Computed values

Al at the Σ3 (111)[1-10] symmetric tilt grain boundary in bcc W (one solute atom per 0.70 nm²) was studied in DFT-PBEsol (remark: the same calculation in r2SCAN missed its lab check), where its segregation energy at the most stable site, relative to a substitutional site in bulk W (negative = favorable segregation) equals -0.31 eV.